Compound	Space group	Method	Result
CdHgZn2Te4	R3m	Stillinger-Weber (force field)	Voigt–Reuss–Hill shear modulus 18.80 GPa; Hill-averaged Young's modulus 49.93 GPa; elastic tensor component C11 80.80 GPa; elastic tensor component C12 37.33 GPa; elastic tensor component C13 31.84 GPa; elastic tensor component C33 72.51 GPa
SnSi5	Imm2	PET-OMAD-S (machine-learned potential)	Voigt–Reuss–Hill shear modulus 39.67 GPa; Hill-averaged Young's modulus 101.3 GPa; Poisson's ratio (Voigt–Reuss–Hill average) 0.278; HV (empirical estimate) 5.990 GPa; longitudinal sound velocity vl (polycrystalline) 6.290 km/s; S-wave velocity of the polycrystalline material 3.490 km/s